Calculated properties

| crystal | case | functional | remark | log10 k$_f$ (k$_f$ in s⁻¹, ZPE-corrected) at 125 °C | log10 k$_f$ (k$_f$ in s⁻¹, ZPE-corrected) at 400 °C |
|---|---|---|---|---|---|
| O vacancy near the SiO$_2$ interface on the polar faces of 4H-SiC (model 3) | 1.9 Å into the amorphous SiO2 from interface 1, the Si face, (0001), of 4H-SiC against SiO2, total charge 0, reaction: Si-Si + H2 → Si-H + H-Si | r²SCAN+rVV10 + transition-state theory with a kT/h prefactor | one path at one site in one model; the reactants have a lower arrangement; not checked against measurements | -9.4 | -0.1 |